{"formula": "orthorhombic Ge3Si", "sg": "Pmma", "case": "As-on-Ge substitution (site 1 of 3), substitution level 1/24", "xc": "DFT (LDA)", "remark": "doubtful: it includes the strain energy of another functional's geometry", "substitution energy [eV]": 0.5}
{"formula": "orthorhombic FeCuSb2Te2", "sg": "Pmc21", "xc": "SOGGA", "remark": "not the ground state", "magnetic moment [μB per atom]": 0.4}
{"formula": "trigonal TaWN", "sg": "P31m", "case": "neutral N-site vacancy (site 1 of 2), supercell size: 27 atoms", "xc": "DFT-HSE06", "density of states within about 0.4 eV of the Fermi level [states/eV per atom]": 0.356}
{"formula": "CaCuO2", "sg": "P4/mmm", "case": "Ga substituting for Cu, 1 in 8", "xc": "PBEsol+DMFT", "largest lasting moment of a d shell in the paramagnet [μB]": 0.570, "largest instantaneous moment of a d shell [μB]": 0.922}
{"formula": "rhombohedral KInH", "sg": "R-3m", "case": "Ba-on-K substitution, substitution level 1/8", "xc": "DFT-r2SCAN", "remark": "doubtful", "substitution energy [eV]": -0.3}
{"formula": "monoclinic Hg3SSe2(010)", "sg": "Cc", "case": "19.3 Å thick film", "xc": "HSEsol", "remark": "doubtful: it includes the strain energy of another functional's geometry", "surface energy [J/m²]": 0.2}
{"formula": "AgZn2GaS4", "case": "thin (100)-oriented layer, thickness ≈ 11 Å, indexed as {110} in the underlying tetragonal cell, Te substituted for the outermost S", "xc": "DFT-PBEsol", "mean distance to the nearest neighbour [Å]": 2.318, "height between the outermost atoms [Å]": 11.92, "distance from a replaced site to the nearest atom of the rest of the film [Å]": 2.463}
{"formula": "tetragonal gallium(III) phosphide (GaP)", "sg": "P42/mnm", "case": "(001) face, 7.7 Å thick film", "xc": "DFT-PBEsol", "surface energy [J/m²]": 0.8, "lab value": "GaP (zinc-blende, F-43m): surface energy 1.9 J/m² ((110) face)"}
{"formula": "trigonal AgInP2Se6", "sg": "P-31c", "case": "2D slab, 2-layer", "xc": "HSE06+D3", "ionization energy [eV]": 6.1}
{"formula": "orthorhombic Zn3SSeTe(100)", "sg": "Imm2", "case": "10.1 Å thick film", "xc": "DFT-r2SCAN", "theoretical smallest direct gap [eV]": 1.978}
{"formula": "rhombohedral LuGaO3", "sg": "R-3c", "xc": "DFT-r2SCAN", "electron effective mass [electron masses]": 0.40}
{"formula": "monoclinic CsCuCdSeS", "sg": "C2/m", "xc": "PET-OMAD-S (machine-learned potential)", "remark": "doubtful: the cell and its end members may not have kept one structure", "energy of mixing from CsCuCdSe2 and CsCuCdS2 in the Cmme structure [meV/atom]": 3.255}
{"formula": "hexagonal NiWP2", "sg": "P63/mmc", "xc": "DFT-PBEsol", "formation energy [eV per atom]": -0.6}
{"formula": "trigonal MgPbSnSe3(11-20)", "sg": "P3m1", "case": "10.3 Å thick film", "xc": "revTPSS", "remark": "doubtful: it includes the strain energy of another functional's geometry", "surface energy [J/m²]": 0.4}
{"formula": "iron disilicide (FeSi2)", "case": "thin (110)-oriented layer, about 8 Å thick, with manganese in place of the outermost iron", "xc": "DFT-PBEsol", "remark": "doubtful", "work function [eV]": 4.4}
{"formula": "orthorhombic Hg3STe2(010)", "sg": "Cmc21", "case": "3.8 Å thick film", "xc": "r²SCAN+D3(BJ)", "theoretical smallest direct gap [eV]": 1.220}
{"formula": "orthorhombic strontium trisulfide (SrS3)", "sg": "Aea2", "case": "(010) face, 16.1 Å thick film", "xc": "DFT-HSE06", "surface energy [J/m²]": 0.3}
{"formula": "NiCu2Al", "sg": "I4/mmm", "xc": "DFT-HSE06", "bulk modulus [GPa]": 148}
{"formula": "orthorhombic Ag2CdGeSTe3", "sg": "Ama2", "xc": "DFT (LDA)", "theoretical band gap [eV]": 0.0}
{"formula": "Y4BSeS2", "sg": "Cmmm", "xc": "HSEsol", "longitudinal speed of sound in a polycrystal [km/s]": 5.988, "transverse speed of sound in a polycrystal [km/s]": 3.619, "elastic Debye temperature [K]": 432.6}
{"formula": "orthorhombic YWN3", "sg": "Cmcm", "case": "neutral W-site vacancy, pure-element reservoirs, 30-atom supercell", "xc": "DFT-PBEsol", "formation energy [eV]": 12.7}
{"formula": "trigonal RbHgTlCl6(11-20)", "sg": "P312", "case": "13.6 Å thick film", "xc": "DFT-HSE06", "ionization energy [eV]": 8.3}
{"formula": "anatase (titania)", "case": "(101) face, 7.0 Å thick film", "xc": "DFT-PBEsol", "surface energy [J/m²]": 0.5, "lab value": "TiO2 (anatase, I41/amd): mean surface energy 0.74 J/m² (anhydrous surface)"}
{"formula": "orthorhombic Hf6In5Sb", "sg": "Cmmm", "case": "Tl-on-In substitution (site 2 of 3), substitution level 1/15", "xc": "DFT (LDA)", "remark": "doubtful: it includes the strain energy of another functional's geometry", "substitution energy [eV]": 0.5}